First-principles data

We ran GGA-PBEsol on the (010) surface of In2GaAsSb2 in Imm2 (5.7 Å film) (remark: doubtful) and found that its electronic DOS in a window of about ±0.2 eV centered on the Fermi energy is 0.429 states/eV per atom.